r2SCAN+rVV10 gives P63/mmc AuSn(10-11) on Fm-3m HfN(100) a work of separation of 2.08 J m⁻², a minimum distance across the interface d_min of 2.41 Å and an interfacial contact potential of 2.46 eV.
r2SCAN+rVV10 gives I41/amd TbAsO4(110) on R-3 Ba2BiSbO6(10-11) a work of separation of 0.817 J m⁻², a minimum distance across the interface d_min of 2.16 Å and an interfacial dipole of 2.70 eV.
r2SCAN+rVV10 gives hexagonal Si₃N₄(101̄0) covered by rhombohedral Bi₂Te₂Se(0001) a work of separation of 0.646 J m⁻², a minimum distance across the interface d_min of 2.22 Å and an interfacial dipole of -0.691 eV.
r2SCAN+rVV10 gives orthorhombic Rb₂S₃(110) covered by monoclinic MgGeO₃(111̄) a work of separation of 0.852 J m⁻², a minimum distance across the interface d_min of 2.25 Å and an interfacial dipole of 2.68 eV.
r2SCAN+rVV10 gives orthorhombic AlGaN₂(110) [wurtzite (10-10)] covered by trigonal SnS₂(0001) a work of separation of 0.467 J m⁻², a minimum distance across the interface d_min of 1.76 Å and an interfacial dipole of 0.349 eV.
r2SCAN+rVV10 predicts that cubic HfO₂(111) covered by hexagonal NbSe₂(0001), coincidence cell 2 (remark: this method failed a lab check: work of separation) has a work of separation of 0.333 J m⁻².
r2SCAN+rVV10 predicts that 2H-AgAlO₂(112̄0) covered by trigonal SiTe₂(0001) (remark: this method failed a lab check: work of separation) has a work of separation of 0.457 J m⁻².
r2SCAN+rVV10 predicts that TiO₂(101) (P4₂/mnm) covered by C15 YPt₂(111) (remark: this method failed a lab check: work of separation) has a work of separation of 3.35 J m⁻².
r2SCAN+rVV10 predicts that P-3m1 SrMg2N2(0001) on F-43m GaAs(110) has a work of separation of 0.654 J m⁻², a minimum distance across the interface d_min of 1.89 Å and an interfacial dipole of -1.05 eV.
r2SCAN+rVV10 predicts that cubic GaAs(110) covered by tetragonal Sr₃Ti₂O₇(001), coincidence cell 2 has a work of separation of 0.717 J m⁻², a minimum distance across the interface d_min of 1.90 Å and an interfacial dipole of -3.05 eV.
r2SCAN+rVV10 gives Cu(111) on top of anatase-type TiO₂(101) (remark: this method failed a lab check: a work of adhesion's change between two substrates) a work of separation of 0.730 J m⁻², an effective work of adhesion min(W_sep, 2γ_metal) of 0.727 J m⁻² and a contact angle (CA) of 127 °.
r2SCAN+rVV10 predicts that rhombohedral CuInO₂(011̄2) covered by cubic ScN(100) has a work of separation of 1.92 J m⁻², a minimum distance across the interface d_min of 2.10 Å and an interfacial dipole of -1.01 eV.
r2SCAN+rVV10 predicts that tetragonal BaWO₄(112) covered by rhombohedral Bi₂Se₃(0001) has a work of separation of 0.353 J m⁻², a minimum distance across the interface d_min of 2.86 Å and an interfacial dipole of -0.0760 eV.
r2SCAN+rVV10 gives orthorhombic Bi₂O₂S(110) covered by rhombohedral Ba₃Nb₂O₈(011̄2) a work of separation of 0.730 J m⁻², a minimum distance across the interface d_min of 2.34 Å and an interfacial dipole of -0.579 eV.
r2SCAN+rVV10 predicts that olivine-type BeAl₂O₄(100) covered by cubic TaC(100) (remark: this method failed a lab check: work of separation) has a work of separation of 1.45 J m⁻².
r2SCAN+rVV10 predicts that CsCl-type ThTe(110) covered by Heusler Co₂FeSi(110) has a work of separation of 2.78 J m⁻², a minimum distance across the interface d_min of 2.68 Å and an interfacial contact potential of 2.36 eV.
r2SCAN+rVV10 gives monoclinic As₂Te₃(100) covered by TaN(101̄0) (P6̄m2) (remark: this method failed a lab check: work of separation) a work of separation of 0.272 J m⁻².
r2SCAN+rVV10 gives TiO₂(101) (P4₂/mnm) covered by hexagonal PrBr₃(101̄0) a work of separation of 0.704 J m⁻², a minimum distance across the interface d_min of 2.44 Å and an interfacial dipole of 0.410 eV.
r2SCAN+rVV10 gives cubic SrO(100) covered by fcc Cu(110), coincidence cell 2 (remark: this method failed a lab check: work of separation) a work of separation of 1.42 J m⁻².
r2SCAN+rVV10 gives tetragonal GeO₂(100) covered by cubic NbC(100) (remark: this method failed a lab check: work of separation) a work of separation of 1.39 J m⁻².
r2SCAN+rVV10 predicts that F-43m BeTe(110) on P63/mmc WSe2(0001) has a work of separation of 0.219 J m⁻², a minimum distance across the interface d_min of 3.69 Å and an interfacial dipole of -0.0818 eV.
r2SCAN+rVV10 predicts that cubic NdB₆(111) covered by tetragonal Sn(101) has a work of separation of 0.972 J m⁻², a minimum distance across the interface d_min of 2.42 Å and an interfacial contact potential of -0.0126 eV.
r2SCAN+rVV10 predicts that cubic ZnSe(111)A covered by orthorhombic BaSi₂O₅(100) has a work of separation of 0.467 J m⁻², a minimum distance across the interface d_min of 2.04 Å and an interfacial dipole of -2.01 eV.
r2SCAN+rVV10 predicts that orthorhombic Nb₂C(011) covered by fcc Al(110), coincidence cell 2 has a work of separation of 2.97 J m⁻², a minimum distance across the interface d_min of 2.01 Å and an interfacial contact potential of 0.0985 eV.